Computed values

Crystal & Symmetry & Case & Theory & Remark & Result \\
\hline
BaCa4Te5 & C2/m & -4.5% biaxial strain in the (001) plane & PBEsol & - & volume 31.3 Å³ per atom \\
trigonal NaAg$_3$Li$_2$Sb$_2$ & #156 & - & r2SCAN & - & density of states within about 0.4 eV of the Fermi level 0.056 states/eV per atom; highest zone-centre vibration of the computed cell 345.4 cm⁻¹ \\
orthorhombic Rb$_2$MgI$_3$Cl & #71 & - & LDA & - & energy of formation -1.75 eV per atom \\
bcc Nb & - & under uniaxial strain of -0.75% in the [001] direction & PBEsol & - & resistivity times mean free path, ρλ (in the basal plane) 3.852 10⁻¹⁶ Ω m²; resistivity times mean free path, ρλ (along c) 3.788 10⁻¹⁶ Ω m²; energy relative to the unstrained cell 0.542 meV/atom; uniaxial stress, positive in tension -1.260 GPa \\
rhombohedral CaLuS$_2$ & #166 & - & OFR2 & - & density of states within about 0.2 eV of the Fermi level 0.311 states/eV per atom; mean Fermi velocity 7.053 10⁵ m/s \\
ZrGeO4 & Cmmm & -3% biaxial strain in the (001) plane & WC & - & calculated smallest direct gap 1.451 eV \\
orthorhombic Ga$_2$Al$_2$PAs$_3$ & #38 & - & r2SCAN & - & volume 22.2 Å³ per atom \\
tetragonal NiCoS$_2$ & #115 & - & LAK & not the ground state & calculated band gap 0.00 eV \\